First-principles data

| Compound | Symmetry | System | Theory | Result |
|---|---|---|---|---|
| wurtzite-derived ZnTiN2(1 0 0) surface | - | against: water | r2SCAN+rVV10 | semilocal IP 4.83 eV; electron affinity at the semilocal level 2.15 eV |
| Ge3AsTe6(1 0 -2) surface | P21/m | - | r2SCAN+D4 | surface energy σ 0.21 J/m² |
| TaNb2Te6 | C2/m | - | optB86b-vdW | net magnetization 0.00 μ_B/atom |
| CoRu3(0001) surface | P-6m2 | - | r2SCAN | surface energy σ 2.40 J/m² |
| Hf2ZrGaN | Cmcm | - | r2SCAN | net magnetization 0.00 μ_B/atom |
| LaPd6Sb4 | P-6m2 | - | r2SCAN | B_0 120 GPa |
| MgHg8Zn7O16(01-12) surface | R-3m | - | r2SCAN | surface energy σ 0.42 J/m² |
| TlTaBr3Cl3 | R3m | - | HSE06 | theoretical electronic band gap 2.83 eV |
| C4H10N2S | P21/c | - | r2SCAN+rVV10 | elastic shear modulus 4 GPa; E 12 GPa |
| LaGaOS2(1 2 1) surface | Pbcm | - | r2SCAN | surface energy σ 0.65 J/m² |
| YPd3Ga2(20-21) surface | P6/mmm | - | r2SCAN | surface energy σ 1.26 J/m² |
| Cu8Al7TiO16 | R-3m | - | B3LYP | theoretical electronic band gap 2.53 eV |